DFT results

crystal, symmetry, system, theory, result
CaMg2Ag, Cmcm, "(010) surface, ending in Ca over 2 Mg", r2SCAN, outer atoms move out from slab middle (Ca) -0.11 Å
(011) monoclinic Fe5CoAl6 surface, P2/m, a half layer of Co termination above Al, r2SCAN, outer atoms move out from slab middle (Co) -0.40 Å
Mo2FeB2, P4/mbm, "(201) surface, ending in B over Mo", r2SCAN, outer atoms move out from slab middle (B) -0.07 Å
(001) monoclinic LaV3O9 surface, P21/m, 2 O termination above VO, r2SCAN, outer atoms move out from slab middle (O) -0.03 Å